| compound | system | functional | remark | result |
|---|---|---|---|---|
| threefold-coordinated N with a dangling bond (bonded to three Ga) near the Si3N4/GaN(1-100) interface | 1.0 Å into the GaN from interface 2, total charge 0, reaction: N• + H2 → N-H + H | r2SCAN+rVV10 | one path at one site in one model; a doubtful saddle; no saddle lies above both ends; more than one step, with one saddle converged; not checked against measurements | reverse barrier 1.02 eV |
| melt-quenched amorphous InGaZnO4 (quench rate 270 K/ps) | Ga atom (bonded to 4 O; 3.60 Å from the defect) at interstitial H (charge +1; as a hydroxyl; nearest metals Ga at 2.3 Å, Zn at 2.5 Å, Zn at 2.7 Å, In at 2.8 Å and In at 3.5 Å) | DFT (r2SCAN) | such values missed their lab check; a learned potential made the glass; includes a lasting rearrangement of the glass | ⁷¹Ga quadrupolar coupling constant C_Q 8.4 MHz; quadrupole asymmetry parameter η 0.66 |